DFT results

Crystal & Space group & Theory & Remark & Formation energy per atom [eV/atom] \\
\hline
Ba$_2$TiSnO$_6$ & No. 25 & LAK & doubtful: it includes the strain energy of another functional's geometry & -2.99 \\